Computed values

Task: estimate the DFT-HSE06 result for AsCrPd in P-62m, hexagonal.
Answer: density of states N(E) averaged over approximately EF ± 0.4 eV 0.173 states/eV per atom, spin polarization around the Fermi energy 13.64 % and maximum local spin moment 3.417 μ_B

Q: What does DFT-HSE06 give for a (001) film of SrIrIn2 (about 8 Å thick, with Cd for the outermost In)?
A: The WF is 3.52 eV.

Task: estimate the DFT-PBEsol result for Ti at the La position in FeLa2NaO6 in R-3, rhombohedral (site fraction 1/6).
Answer: M_tot per cell 8 μ_B and maximum local spin moment 2.080 μ_B

Q: What does DFT-PBEsol give for AgLaYZn(110) surface in F-43m, cubic (10.3 Å thin film)?
A: The WF is 3.14 eV.